DFT results

Task: estimate the DFT (r2SCAN) result for Mn<sub>4</sub>Co<sub>8</sub>Ga<sub>3</sub>Al in R-3m.
Answer: net magnetization 0.00 μB per atom

Q: What does DFT (r2SCAN) give for K<sub>3</sub>Ba<sub>2</sub>PuO<sub>6</sub> in C2/m?
A: The net magnetization is 0.00 μB per atom.

Task: estimate the DFT (r2SCAN) result for Cu<sub>2</sub>NiSe<sub>4</sub> in P-1.
Answer: net magnetization 0.08 μB per atom

Q: What does DFT (r2SCAN) give for Zr3TiMn8 in P3m1?
A: The net magnetization is 0.00 μB per atom.

Q: What does DFT (r2SCAN) give for KNa2SnF8 in P2/m?
A: The net magnetization is 0.00 μB per atom.

Task: estimate the r2SCAN+U result for Ca2FeAl2Si3O12(OH) in P21/m.
Answer: net magnetization 0.00 μB per atom

Q: What does DFT (r2SCAN) give for Co3Ga in Fm-3m?
A: The net magnetization is 1.25 μB per atom.

Task: estimate the r2SCAN+rVV10 result for Li<sub>2</sub>ScPaTe<sub>4</sub> in P2/m.
Answer: net magnetization 0.00 μB per atom

Task: estimate the r2SCAN+rVV10 result for LaBi<sub>2</sub>Cu<sub>2</sub>O<sub>4</sub>S<sub>2</sub> in I4/mmm.
Answer: net magnetization 0.00 μB per atom

Q: What does r2SCAN+rVV10 give for manganese tetrathiomolybdate in Cmm2?
A: The net magnetization is 0.00 μB per atom.

Q: What does r2SCAN+U+rVV10 give for cesium vanadium trichloride in P6<sub>3</sub>/mmc?
A: The net magnetization is 0.00 μB per atom.

Task: estimate the r2SCAN+U result for Cr<sub>5</sub>(PO<sub>4</sub>)<sub>4</sub> in P-1.
Answer: net magnetization 0.16 μB per atom

Q: What does DFT (r2SCAN) give for Na<sub>2</sub>CuZnF<sub>6</sub> in P2<sub>1</sub>/c?
A: The net magnetization is 0.10 μB per atom.

Q: What does r2SCAN+U give for Ba2La3Cr3Ti2O15 in Cmmm?
A: The net magnetization is 0.00 μB per atom.

Task: estimate the DFT (r2SCAN) result for YScIn in I4mm.
Answer: net magnetization 0.00 μB per atom

Q: What does DFT (r2SCAN) give for Ni4PdPt in Pmmm?
A: The net magnetization is 0.66 μB per atom.